{"formula": "Y5InAl4", "sg": "P4/mmm", "case": "(110) surface, 7.6 Å film", "xc": "PBEsol", "E_vac − EF [eV]": 3.70}
{"formula": "ReO3", "sg": "P6/mmm", "case": "(10-10) surface, 15.4 Å film", "experiment": "ReO3 (Pm-3m): work function 6.75 eV (film, polycrystalline)", "xc": "OFR2", "E_vac − EF [eV]": 6.44}
{"formula": "Hf3S2SeTe3", "case": "neutral sulfur vacancy in a sheet, 36-atom cell", "xc": "LDA", "remark": "doubtful", "E_vac − EF [eV]": 4.71}
{"formula": "tetragonal V5GaAl2(100) surface", "sg": "I4/mmm, No. 139", "case": "9.1 Å film", "xc": "r²SCAN", "E_vac − EF [eV]": 4.52}
{"formula": "AuAg4Al", "sg": "Cmmm", "case": "(010) surface, 18.8 Å film", "xc": "MS0", "remark": "doubtful: the k-mesh, or the interpolation on it, may be too coarse", "E_vac − EF [eV]": 4.34}
{"formula": "tetragonal ZrCoGe(001) surface", "sg": "P4/nmm, No. 129", "case": "12.8 Å film", "xc": "r²SCAN", "E_vac − EF [eV]": 2.99}
{"formula": "orthorhombic LuVO3(001) surface", "sg": "Pnma, No. 62", "case": "7.7 Å film", "xc": "r²SCAN", "E_vac − EF [eV]": 3.55}
{"formula": "monoclinic Pd3Ni7(100) surface", "sg": "C2/m, No. 12", "case": "12.7 Å film", "xc": "r²SCAN", "E_vac − EF [eV]": 4.38}
{"formula": "hexagonal InGa4Bi(11-20) surface", "sg": "P6/mmm, No. 191", "case": "11.8 Å film", "xc": "PBEsol", "E_vac − EF [eV]": 4.18}
{"formula": "rhombohedral scandium monoxide (ScO)", "sg": "R-3m, No. 166", "case": "(11-20) facet, 4.9 Å film", "xc": "r2SCAN+D3(BJ)-ATM", "E_vac − EF [eV]": 2.88}
{"formula": "monoclinic Zn2Ga2Al3(100) surface", "sg": "C2/m, No. 12", "case": "17.1 Å film", "xc": "HSE03", "E_vac − EF [eV]": 4.25}
{"formula": "hexagonal Zr3PtNi2Zn3(10-10) surface", "sg": "P-62m, No. 189", "case": "6.0 Å film", "xc": "HSE06", "E_vac − EF [eV]": 3.54}
{"formula": "tetragonal Ti4IrCu(110) surface", "sg": "P4/mmm, No. 123", "case": "4.2 Å film", "xc": "HSE03", "E_vac − EF [eV]": 4.17}
{"formula": "hexagonal HfMo2N3(10-10) surface", "sg": "P6_322, No. 182", "case": "4.3 Å film", "xc": "HISS", "E_vac − EF [eV]": 3.23}
{"formula": "RhZn2Al6", "sg": "P-62m", "case": "(10-10) surface, 18.4 Å film", "xc": "r²SCAN", "E_vac − EF [eV]": 4.54}
{"formula": "ordered GaP0.5Sb0.5", "case": "(010)-oriented slab, about 7 Å thick ({11-20} on the underlying hexagonal axes), with Al for the outermost Ga", "xc": "MGGAC", "E_vac − EF [eV]": 4.59}
{"formula": "tetragonal TaRh(101) surface", "sg": "P4/mmm, No. 123", "case": "13.7 Å film", "xc": "HSE06", "E_vac − EF [eV]": 4.48}
{"formula": "Nb6WRh", "sg": "I4/mmm", "case": "(100) surface, 9.1 Å film", "xc": "r²SCAN", "E_vac − EF [eV]": 4.37}
{"formula": "trigonal SrMgIrO6(11-20) surface", "sg": "P312, No. 149", "case": "5.2 Å film", "xc": "r²SCAN", "E_vac − EF [eV]": 6.05}
{"formula": "tetragonal Ni6SiS2(100) surface", "sg": "I4mm, No. 107", "case": "5.2 Å film", "xc": "HSE06", "E_vac − EF [eV]": 4.89}
{"formula": "cubic TiRhCuSn(110) surface", "sg": "F-43m, No. 216", "case": "8.8 Å film", "xc": "optB88-vdW", "E_vac − EF [eV]": 4.51}
{"formula": "rhombohedral Mg3Hf2(11-20) surface", "sg": "R-3m, No. 166", "case": "7.9 Å film", "xc": "HSE06", "E_vac − EF [eV]": 3.38}
{"formula": "hexagonal ZrCuGa(11-20) surface", "sg": "P-6m2, No. 187", "case": "10.4 Å film", "xc": "PBEsol", "E_vac − EF [eV]": 4.36}
{"formula": "orthorhombic Sc3Ir2Cu(100) surface", "sg": "Cmmm, No. 65", "case": "4.6 Å film", "xc": "LDA", "E_vac − EF [eV]": 3.20}
{"formula": "orthorhombic HfNb11(010) surface", "sg": "Cmmm, No. 65", "case": "20.9 Å film", "xc": "r²SCAN", "E_vac − EF [eV]": 4.60}
{"formula": "Sr2Ni3", "case": "(100)-oriented slab, about 8 Å thick, with Eu for the outermost Sr", "xc": "HISS", "remark": "doubtful: the cells may be in different spin or electronic states, so their differences needn't come from the stated change", "E_vac − EF [eV]": 2.61}
{"formula": "SnAs", "case": "(110) film, about 12 Å thick, with Ge for the outermost Sn", "xc": "WC", "E_vac − EF [eV]": 4.80}
{"formula": "monoclinic Nb3WMo2(010) surface", "sg": "Cm, No. 8", "case": "6.4 Å film", "xc": "r²SCAN", "E_vac − EF [eV]": 4.09}
{"formula": "triclinic Ta3W2Mo2(010) surface", "sg": "P-1, No. 2", "case": "11.9 Å film", "xc": "HSE06", "E_vac − EF [eV]": 4.14}
{"formula": "orthorhombic K2Pd3Te4(110) surface", "sg": "Fmmm, No. 69", "case": "11.4 Å film", "xc": "revTPSS", "remark": "doubtful", "E_vac − EF [eV]": 4.21}
{"formula": "cubic Hf6Al2N(111) surface", "sg": "Fm-3m, No. 225", "case": "15.0 Å film", "xc": "HSE06", "E_vac − EF [eV]": 4.24}
{"formula": "In6GaBi2", "case": "(001)-oriented slab, about 8 Å thick (on the ordered crystal's own axes), with Mg for the outermost In", "xc": "AM05", "E_vac − EF [eV]": 3.23}